formula & case & functional & remark & result \\
\hline
surface reaction Al(C$_2$H$_5$)I(a) → AlI(a) + C$_2$H$_5$(a) over Al-terminated TiAl(110) (γ phase) & - & r2SCAN+rVV10//rev-vdW-DF2 & this method puts whole depositions too far uphill; the slab's lower magnetic state isn't used & energy of reaction with all species adsorbed separately 0.37 eV \\
clean Mo(110) surface & reaction Mo-[C3H7Si]* + MoCl5 → Mo-MoCl4* + [C3H7Si]Cl at a full inhibitor layer of trichloro(propyl)silane (bound by Si(nPr)Cl3 → SiC3H7* + 3 Cl*; 2.0 per nm²), 1.54 nm² periodic slab model & optB88-vdW//r2SCAN+rVV10 & not checked against measurements; other bonds change too & energy change of reaction from isolated reactants to adsorbed products -1.66 eV; E(separated products) − E(separated reactants) 0.21 eV \\
bare Rh(111) & reaction BuSH → SBu* + H* (by S-H scission; BuSH = butanethiol), 0.99 nm² cell & r2SCAN+rVV10 & not checked against measurements; r2SCAN+rVV10's magnetism here may be an artefact & reaction energy to the adsorbed products relative to the separated reactants (annealed surface) -3.16 eV \\
the reaction CCHCHCHC* → CHCHCHC* + C* on Ir(111) & - & optB88-vdW//rev-vdW-DF2 & not checked against measurements & energy of reaction with all species adsorbed separately 0.71 eV \\
Al(iPr-amd)I2* → AlI$_2$* + iPr-amd* on Al/Co-terminated CoAl(110) & iPr-amd: N,N'-diisopropylacetamidinate & rev-vdW-DF2 & this method puts whole depositions too far uphill; an adsorbate has partly split; a bond is so stretched that an adsorbate may be little more than its pieces & energy of reaction with all species adsorbed separately 0.88 eV \\
amorphous Si$_3$N$_4$, surface groups: 4.3 NH$_2$/nm² + 4.3 NH/nm² & reaction N-H* + RuCpEt(CO)2 → N-RuEt(CO)2* + CpH (RuCpEt(CO)2 = dicarbonyl(cyclopentadienyl)(ethyl)ruthenium) at a full inhibitor layer of acetylacetone (enol) (bound by Hacac + NH2* → C5H7O2* + NH3; 3.4 per nm²), less one molecule per cell,, 1.16 nm² periodic slab model & ωB97M-V//r2SCAN+rVV10 & not checked against measurements; its edge-sharing tetrahedra may be unusually reactive; one patch of a glass that a learned potential made; the slab has a lower form & energy change of reaction from isolated reactants to adsorbed products 1.33 eV \\
a-Al$_2$O$_3$ with a surface OH coverage of 7.2 per nm² & reaction MoCl5 → MoCl4* + Cl* at a full inhibitor layer of benzotriazole (bound by benzotriazole + OH* → C6H4N3* + H2O; 3.6 per nm²), less one molecule per cell,, 1.11 nm² periodic slab model & r2SCAN+rVV10 & not checked against measurements; a product has no bond to the surface, and might desorb; one patch of a glass that a learned potential made; other bonds change too; the slab has a lower form & energy change of reaction from isolated reactants to adsorbed products -1.97 eV \\
amorphous HfO2 with 6.7 OH per nm² & reaction O-H* + Hf(MeCp)2Me(OMe) → O-Hf(MeCp)2Me* + MeOH (Hf(MeCp)2Me(OMe) = methoxo(methyl)bis(methylcyclopentadienyl)hafnium) at a full inhibitor layer of butylphosphonic acid (bound by BuPO3H2 + OH* → PC4H10O3* + H2O; 3.3 per nm²), 1.19 nm² cell & optB88-vdW//r2SCAN+rVV10 & not checked against measurements; a spectator ligand has slipped on or left its metal; one patch of a glass that a learned potential made & energy change of reaction from isolated reactants to adsorbed products 1.93 eV; E(separated products) − E(separated reactants) 1.68 eV \\
bond scission in SiBr$_2$N(CH$_3$)$_2$* yielding SiBrN(CH$_3$)$_2$* + Br* on Si-terminated TiSi(210) (axes chosen so that b < c < a) & - & r2SCAN+rVV10//rev-vdW-DF2 & not checked against measurements & energy of reaction with all species adsorbed separately -0.24 eV \\
*SiHF$_3$ → *SiF$_3$ + *H on t-MoSi$_2$(112) (tetragonal phase, Si-terminated) & - & optB88-vdW//rev-vdW-DF2 & not checked against measurements & energy of reaction with all species adsorbed separately -1.00 eV \\
the reaction Ru(C6H6)(chd)* → Ru(cyclo[CCHCHCHCHCH])(chd)* + H* on Ru(10-15) & chd: 1,3-cyclohexadiene & optB88-vdW//rev-vdW-DF2 & this method puts whole depositions too far uphill & energy of reaction with all species adsorbed separately -1.95 eV \\
clean TiSi$_2$(001) with the C54 structure & reaction Ru(dmpd)2 → Ru(dmpd)* + dmpd* (with further changes of bonds; Ru(dmpd)2 = bis(2,4-dimethylpentadienyl)ruthenium), 1.57 nm² periodic slab model & rev-vdW-DF2//r2SCAN+rVV10 & not checked against measurements; other bonds change too; the slab has a lower form & reaction energy to the adsorbed products relative to the separated reactants (annealed surface) -3.29 eV \\
AlI$_3$* + ScI$_3$* → AlI$_4$* + ScI$_2$* step on the (111) surface of Al$_3$Sc with mixed Al/Sc termination & - & RPBE//rev-vdW-DF2 & this method puts whole depositions too far uphill & energy of reaction with all species adsorbed separately 1.41 eV \\
a-Ta$_2$O$_5$ with a surface OH coverage of 4.7 per nm² & reaction O-H* + RuCpEt(CO)2 → O-RuEt(CO)2* + CpH (RuCpEt(CO)2 = dicarbonyl(cyclopentadienyl)(ethyl)ruthenium), 1.27 nm² periodic slab model & ωB97M-V//r2SCAN+rVV10 & not checked against measurements; one patch of a glass that a learned potential made; the slab has a lower form & energy change of reaction from isolated reactants to adsorbed products -0.07 eV; E(separated products) − E(separated reactants) 1.08 eV; reaction energy for desorption of the gaseous product 1.15 eV \\
bixbyite-structure In$_2$O$_3$(111) surface hydroxylated with 3.4 bridge-bonded OH per nm² & reaction O-H* + O-GaMe2* → (O)2GaMe* + CH4 (later ligand exchange; following O-H* + GaMe3 → O-GaMe2* + CH4; the grafted Ga is bonded to one O and one OH of the surface), 1.78 nm² simulation cell & r2SCAN+rVV10 & not checked against measurements; may be largely strain & ΔE$_{rxn}$ (separated products) 1.13 eV; reaction energy ΔE before by-product desorption, products adsorbed 0.90 eV; energy cost of desorbing the gaseous product from the surface 0.23 eV \\
dissociation of adsorbed WHCl$_4$ into adsorbed WCl$_4$ and H on W(110) & - & rev-vdW-DF2 & this method puts whole depositions too far uphill & energy of reaction with all species adsorbed separately -0.32 eV \\
Si(001) 2×1 surface with the first layer replaced by Ge, without co-adsorbates & reaction PHC(CH3)3* → PC(CH3)3* + H* (decomposition of an adsorbed fragment; the group's H moves to a surface Ge atom that is three or more bonds from its site, and its P atom bonds to a surface Ge atom that is two bonds from its site) at the two atoms of one dimer (Ge-PHC(CH3)3 and Ge-H), 2.36 nm² simulation cell & HSE06-D3(BJ)//r2SCAN+rVV10 & not checked against measurements & Δ$_r$E 0.27 eV \\
CCN* → CN* + C* on Si-terminated CoSi$_2$(111) & - & RPBE//rev-vdW-DF2 & not checked against measurements; the surface itself rearranges & energy of reaction with all species adsorbed separately 0.97 eV \\
otherwise H-terminated Si(001)-(2×1) & reaction SiH2Cl2(g) → SiH2Cl* + Cl* (dissociative adsorption; SiH2Cl goes to the Si atom and Cl to the Sb atom) at the two atoms of one dimer (bare Si and bare Sb), 2.36 nm² simulation cell & r2SCAN+rVV10 & not checked against measurements; other bonds change too; the surface rearranged as it relaxed & overall reaction energy, from the separated reactants to the product -0.05 eV \\
clean Pt(111) surface & reaction Si(nPr)(OMe)3 → C6H15O3Si* + H* (by C-H scission; Si(nPr)(OMe)3 = trimethoxy(propyl)silane), 1.07 nm² periodic slab model & RPBE//r2SCAN+rVV10 & not checked against measurements; its electronic state is in doubt & reaction energy to the adsorbed products relative to the separated reactants (annealed surface) 1.08 eV \\
the reaction PO* → O* + P* on Al-terminated Al3Ti(110) & - & RPBE//rev-vdW-DF2 & not checked against measurements & energy of reaction with all species adsorbed separately -1.64 eV \\
fluorinated β-Ga2O3(010), with 11.6 F per nm² & ligand transfer F* + Zn(C2H5)2 → C2H5* + ZnF(C2H5), which hands C2H5 to a top Ga atom (originally bonded to 3 F and 2 O), 1.37 nm² cell & HSE06-D3(BJ)//r2SCAN+rVV10 & not checked against measurements; the surface is metastable, as it has a lower form & reaction energy with products still adsorbed, relative to the separated reactants -1.95 eV; net reaction energy including product desorption, relative to the separated reactants, for the lowest-energy surface form found -0.53 eV \\
decomposition of the BCl adsorbate to B and Cl adatoms on nickel (111) & - & optB88-vdW//rev-vdW-DF2 & not checked against measurements & energy of reaction with all species adsorbed separately 0.51 eV \\
reaction Al(N(CH3)2)2* → Al(N(CH3)2)* + N(CH3)2* on Al-terminated θ-CuAl2(001) & - & r2SCAN+rVV10//rev-vdW-DF2 & this method puts whole depositions too far uphill & energy of reaction with all species adsorbed separately 0.15 eV \\
amorphous WO3 with 4.1 OH per nm² (a model of tungsten's native oxide) & reaction O-H* + Ru(acac)2(CO)2 → O-Ru(acac)(CO)2* + Hacac (Ru(acac)2(CO)2 = bis(acetylacetonato)dicarbonylruthenium), 1.46 nm² cell & HSE06-D3(BJ)//r2SCAN+rVV10 & not checked against measurements; one patch of a glass that a learned potential made & energy change of reaction from isolated reactants to adsorbed products -1.14 eV; E(separated products) − E(separated reactants) -0.22 eV; reaction energy for desorption of the gaseous product 0.92 eV \\
surface reaction Si$_2$H$_6$* + F* → SiH$_3$SiH$_2$* + HF* on the Si-terminated Mo$_3$Si(110) surface & - & r2SCAN+rVV10//rev-vdW-DF2 & not checked against measurements; an adsorbate has partly split & energy of reaction with all species adsorbed separately 0.60 eV \\
cyclo[CH(SiI$_2$)CHCHCHCH]* → C5H5* + SiI$_2$* on the Si-terminated (011) surface of MnP-type RhSi (b < a < c) & - & RPBE//rev-vdW-DF2 & not checked against measurements & energy of reaction with all species adsorbed separately 0.27 eV \\
reaction Al(CH3CH(CH2)CH3)(EtCp)* → Al(CH3CH(CH2)CH3)* + (EtCp)* on Al/Ir-terminated IrAl(110) & - & r2SCAN+rVV10//rev-vdW-DF2 & this method puts whole depositions too far uphill & energy of reaction with all species adsorbed separately 0.12 eV \\
the reaction Ni(dmap)2* → Ni(dmap)* + dmap* on Si-terminated NiSi2(111) & dmap: 1-dimethylamino-2-propoxide & r2SCAN+rVV10//rev-vdW-DF2 & this method puts whole depositions too far uphill & energy of reaction with all species adsorbed separately -3.60 eV \\
reaction dmap* → CH3N(CH2)CH2CH(CH3)O* + H* on Ni-terminated δ-Ni2Si(100) (axes b < a < c) & dmap: 1-dimethylamino-2-propoxide & RPBE//rev-vdW-DF2 & not checked against measurements & energy of reaction with all species adsorbed separately 0.53 eV \\
carbon-bridged OSG (SiCOH) with bridging CH$_2$:O = 1:3 (model Si$_{32}$C$_{16}$O$_{48}$H$_{32}$) & reaction Si-O + NH3 → Si-NH2 + H-O of one molecule with one Si-O bond, at one Si–O–Si linkage of 131°, 1.62 Å breaking bond selected for a low-energy final state, target Si bonded to 4 O, leaving O to 2 Si & r2SCAN+rVV10 & this method missed its lab check on reaction energies; the glass is a bond-switching model & ΔE$_{rxn}$ (vs. free molecule + empty glass, negative = favourable) 0.15 eV \\
the reaction CNH* → CN* + H* on Si-terminated Mo5Si3(110) & - & optB88-vdW//rev-vdW-DF2 & not checked against measurements & energy of reaction with all species adsorbed separately -0.48 eV \\